Compound & Case & Functional & Remark & Maximum guest harmonic frequency in the frozen-host approximation [cm^-1] & ω_harm of the guest (2nd highest mode, fixed host) [cm^-1] & 3rd largest harmonic wavenumber of the guest species with the host immobilized [cm^-1] & 4th highest harmonic frequency of the guest (host atoms fixed) [cm^-1] & 5th highest harmonic frequency of the guest (host atoms fixed) [cm^-1] & 6th highest harmonic frequency of the guest (host atoms fixed) [cm^-1] \\
\hline
amorphous TiSi2O6 & one CO2 molecule, at one cell's lowest site, centred 2.98 Å from the nearest atom of the undisturbed glass, closest contact O to Ti 2.88 Å, at rest & r2SCAN+rVV10 & a learned potential made the glass; for the intact gas, which may also react with the glass & 2400 & 1350 & 640 & 630 & 120 & 100 \\
a-Ga2O3 & one N2 molecule, most stable site in a single supercell, center 0.77 Å from the nearest unperturbed host atom, shortest guest–host distance d(N–O) = 2.48 Å, static & r2SCAN+rVV10 & a learned potential made the glass; bonds of the glass change & 2460 & 300 & 270 & 220 & 170 & 120 \\
amorphous As2Se3 & one N2 molecule, at one cell's lowest site, centred 2.76 Å from the nearest atom of the undisturbed glass, closest contact N to Se 3.13 Å, at rest & r2SCAN+rVV10 & a learned potential made the glass & 2440 & 180 & 160 & 130 & 110 & 90 \\
a-GeSe2 & one CO2 molecule, transition state at a single cell's bottleneck: centre to nearest atom of the empty glass 1.75 Å, shortest guest–glass separation C···Se 2.99 Å & r2SCAN+rVV10 & a learned potential made the glass; counted from a lower form of the glass & 2380 & 1340 & 570 & 560 & 170 & 140 \\